Simulation summary

When a pair of neutral N and Tc atoms in vacuum (lowest state found, referenced to the free atoms) is calculated with scalar-relativistic PBE0 (remark: not checked against measurements), the pair potential V(r) at r = 0.45 Å is 831.8 eV, the pair potential V(r) at r = 0.5 Å is 617.1 eV, the pair potential V(r) at r = 0.6 Å is 348.9 eV, the pair potential V(r) at r = 0.7 Å is 194.4 eV, the pair potential V(r) at r = 0.8 Å is 105.5 eV and the pair potential V(r) at r = 0.9 Å is 56.19 eV.
We ran scalar-relativistic LDA on a pair of neutral Be and Ti atoms in vacuum (lowest state found, referenced to the free atoms) (remark: not checked against measurements) and found that its pair potential V(r) at r = 0.7 Å is 86.31 eV, its pair potential V(r) at r = 0.8 Å is 51.03 eV, its pair potential V(r) at r = 0.9 Å is 29.69 eV, its pair potential V(r) at r = 1 Å is 17.25 eV, its pair potential V(r) at r = 1.1 Å is 10.17 eV and its pair potential V(r) at r = 1.2 Å is 6.226 eV.
When an isolated pair of neutral Ne and K atoms (lowest electronic state found, relative to the separate atoms) is calculated with scalar-relativistic MP2 (remark: not checked against measurements), the pair potential V(r) at r = 0.125 Å is 9674.3 eV, the pair potential V(r) at r = 0.15 Å is 7108.7 eV, the pair potential V(r) at r = 0.2 Å is 4149.5 eV, the pair potential V(r) at r = 0.25 Å is 2603.8 eV, the pair potential V(r) at r = 0.3 Å is 1741.3 eV and the pair potential V(r) at r = 0.35 Å is 1232.4 eV.
We ran scalar-relativistic PBE0 on a pair of neutral Rb and Y atoms in vacuum (lowest state found, referenced to the free atoms) (remark: not checked against measurements) and found that its pair potential V(r) at r = 0.3 Å is 9108.6 eV, its pair potential V(r) at r = 0.35 Å is 6086.4 eV, its pair potential V(r) at r = 0.4 Å is 4243.3 eV, its pair potential V(r) at r = 0.45 Å is 3095.0 eV, its pair potential V(r) at r = 0.5 Å is 2258.6 eV and its pair potential V(r) at r = 0.6 Å is 1216.7 eV.
When an isolated pair of neutral Li and Sc atoms (lowest electronic state found, relative to the separate atoms) is calculated with scalar-relativistic Hartree-Fock (remark: not checked against measurements), the pair potential V(r) at r = 2.2 Å is 0.981 eV and the pair potential V(r) at r = 2.4 Å is 0.644 eV.
When an isolated pair of neutral Cd atoms (lowest electronic state found, relative to the separate atoms) is calculated with scalar-relativistic CCSD(T) (remark: not checked against measurements), the pair potential V(r) at r = 3 Å is 0.084 eV.
We ran scalar-relativistic MP2 on a pair of neutral Ti and Ta atoms in vacuum (lowest state found, referenced to the free atoms) (remark: not checked against measurements; lacks spin-orbit coupling, which matters here; less sure, as one determinant describes the pair poorly; far from CCSD(T), as second order isn't enough) and found that its pair potential V(r) at r = 1.6 Å is -0.188 eV and its pair potential V(r) at r = 1.8 Å is -3.500 eV.
We ran scalar-relativistic Hartree-Fock on a pair of neutral Sr and Zr atoms in vacuum (lowest state found, referenced to the free atoms) (remark: not checked against measurements) and found that its pair potential V(r) at r = 1.3 Å is 65.96 eV, its pair potential V(r) at r = 1.4 Å is 45.64 eV, its pair potential V(r) at r = 1.5 Å is 31.92 eV, its pair potential V(r) at r = 1.6 Å is 22.51 eV, its pair potential V(r) at r = 1.8 Å is 11.46 eV and its pair potential V(r) at r = 2 Å is 6.028 eV.
We ran scalar-relativistic r²SCAN on a pair of neutral Kr and Os atoms in vacuum (lowest state found, referenced to the free atoms) (remark: not checked against measurements; lacks spin-orbit coupling, which matters here) and found that its pair potential V(r) at r = 1.1 Å is 142.7 eV, its pair potential V(r) at r = 1.2 Å is 91.47 eV, its pair potential V(r) at r = 1.3 Å is 59.29 eV, its pair potential V(r) at r = 1.4 Å is 38.75 eV, its pair potential V(r) at r = 1.5 Å is 25.47 eV and its pair potential V(r) at r = 1.6 Å is 16.87 eV.
We ran scalar-relativistic MP2 on a pair of neutral V and Rh atoms in vacuum (lowest state found, referenced to the free atoms) (remark: not checked against measurements; less sure, as one determinant describes the pair poorly) and found that its pair potential V(r) at r = 0.6 Å is 970.6 eV.
When a pair of neutral N and Cr atoms in vacuum (lowest state found, referenced to the free atoms) is calculated with scalar-relativistic r²SCAN (remark: not checked against measurements), the pair potential V(r) at r = 1.4 Å is -3.049 eV.
When a pair of neutral Cr and Ba atoms in vacuum (lowest state found, referenced to the free atoms) is calculated with scalar-relativistic LDA (remark: not checked against measurements), the pair potential V(r) at r = 2.2 Å is -0.224 eV, the pair potential V(r) at r = 2.4 Å is -0.552 eV, the pair potential V(r) at r = 2.6 Å is -0.650 eV and the pair potential V(r) at r = 2.8 Å is -0.936 eV.
We ran scalar-relativistic MP2 on a pair of neutral F and W atoms in vacuum (lowest state found, referenced to the free atoms) (remark: not checked against measurements; lacks spin-orbit coupling, which matters here) and found that its pair potential V(r) at r = 0.8 Å is 161.7 eV, its pair potential V(r) at r = 0.9 Å is 93.79 eV, its pair potential V(r) at r = 1 Å is 54.16 eV, its pair potential V(r) at r = 1.1 Å is 30.26 eV, its pair potential V(r) at r = 1.2 Å is 15.55 eV and its pair potential V(r) at r = 1.3 Å is 6.590 eV.
We ran scalar-relativistic MP2 on a pair of neutral Be and Cr atoms in vacuum (lowest state found, referenced to the free atoms) (remark: not checked against measurements) and found that its pair potential V(r) at r = 0.07 Å is 12036.0 eV, its pair potential V(r) at r = 0.1 Å is 7091.9 eV, its pair potential V(r) at r = 0.125 Å is 4985.5 eV, its pair potential V(r) at r = 0.15 Å is 3681.8 eV, its pair potential V(r) at r = 0.2 Å is 2177.7 eV and its pair potential V(r) at r = 0.25 Å is 1366.4 eV.
When an isolated pair of neutral S and Y atoms (lowest electronic state found, relative to the separate atoms) is calculated with scalar-relativistic ωB97M-V (remark: not checked against measurements), the pair potential V(r) at r = 0.2 Å is 11390.5 eV, the pair potential V(r) at r = 0.25 Å is 6975.1 eV, the pair potential V(r) at r = 0.3 Å is 4552.7 eV, the pair potential V(r) at r = 0.35 Å is 3148.5 eV, the pair potential V(r) at r = 0.4 Å is 2274.8 eV and the pair potential V(r) at r = 0.45 Å is 1653.8 eV.
When a pair of neutral Ne and P atoms in vacuum (lowest state found, referenced to the free atoms) is calculated with scalar-relativistic Hartree-Fock (remark: not checked against measurements), the pair potential V(r) at r = 0.8 Å is 87.87 eV, the pair potential V(r) at r = 0.9 Å is 52.69 eV, the pair potential V(r) at r = 1 Å is 32.79 eV, the pair potential V(r) at r = 1.1 Å is 21.27 eV, the pair potential V(r) at r = 1.2 Å is 14.43 eV and the pair potential V(r) at r = 1.3 Å is 10.27 eV.
When a pair of neutral C and Cu atoms in vacuum (lowest state found, referenced to the free atoms) is calculated with scalar-relativistic LDA (remark: not checked against measurements), the pair potential V(r) at r = 0.125 Å is 8455.3 eV, the pair potential V(r) at r = 0.15 Å is 6122.2 eV, the pair potential V(r) at r = 0.2 Å is 3470.6 eV, the pair potential V(r) at r = 0.25 Å is 2134.1 eV, the pair potential V(r) at r = 0.3 Å is 1405.9 eV and the pair potential V(r) at r = 0.35 Å is 977.1 eV.
When an isolated Xe⁰–Xe⁰ atom pair (lowest state found, referenced to the free atoms) is calculated with scalar-relativistic LDA (remark: the same calculation in r2SCAN missed its lab check on noble gases' repulsion below 80 eV), the pair potential V(r) at r = 1.4 Å is 90.30 eV, the pair potential V(r) at r = 1.5 Å is 66.51 eV, the pair potential V(r) at r = 1.6 Å is 49.50 eV, the pair potential V(r) at r = 1.8 Å is 28.35 eV, the pair potential V(r) at r = 2 Å is 16.15 eV and the pair potential V(r) at r = 2.2 Å is 9.113 eV.
We ran scalar-relativistic MP2 on an isolated pair of neutral P and Ir atoms (lowest electronic state found, relative to the separate atoms) (remark: not checked against measurements; lacks spin-orbit coupling, which matters here) and found that its pair potential V(r) at r = 1.5 Å is 4.332 eV, its pair potential V(r) at r = 1.6 Å is -0.452 eV, its pair potential V(r) at r = 1.8 Å is -4.859 eV and its pair potential V(r) at r = 2 Å is -5.732 eV.
When a pair of neutral B and Os atoms in vacuum (lowest state found, referenced to the free atoms) is calculated with scalar-relativistic MP2 (remark: not checked against measurements), the pair potential V(r) at r = 0.5 Å is 587.7 eV and the pair potential V(r) at r = 0.6 Å is 327.6 eV.
When a pair of neutral Cu and Ag atoms in vacuum (lowest state found, referenced to the free atoms) is calculated with scalar-relativistic ωB97M-V (remark: not checked against measurements), the pair potential V(r) at r = 2.2 Å is -1.648 eV.
We ran scalar-relativistic PBE0 on a pair of neutral Ti and Se atoms in vacuum (lowest state found, referenced to the free atoms) (remark: not checked against measurements) and found that its pair potential V(r) at r = 1.2 Å is 46.11 eV, its pair potential V(r) at r = 1.3 Å is 29.61 eV, its pair potential V(r) at r = 1.4 Å is 18.31 eV, its pair potential V(r) at r = 1.5 Å is 10.25 eV, its pair potential V(r) at r = 1.6 Å is 4.768 eV and its pair potential V(r) at r = 1.8 Å is -1.335 eV.
We ran scalar-relativistic MP2 on an isolated pair of neutral Ba atoms (lowest electronic state found, relative to the separate atoms) (remark: not checked against measurements) and found that its pair potential V(r) at r = 0.9 Å is 535.6 eV, its pair potential V(r) at r = 1 Å is 361.0 eV, its pair potential V(r) at r = 1.1 Å is 254.1 eV, its pair potential V(r) at r = 1.3 Å is 134.0 eV, its pair potential V(r) at r = 1.4 Å is 98.57 eV and its pair potential V(r) at r = 1.5 Å is 71.59 eV.
When a pair of neutral F and Fe atoms in vacuum (lowest state found, referenced to the free atoms) is calculated with scalar-relativistic Hartree-Fock (remark: not checked against measurements), the pair potential V(r) at r = 1.5 Å is -1.574 eV.